## La4Pt4MgIn (P4/m)
PBEsol results
remark: doubtful
enthalpy of mixing ΔH_mix from the P4/mbm end members La2Pt2In and La2Pt2Mg: -0.051 meV atom⁻¹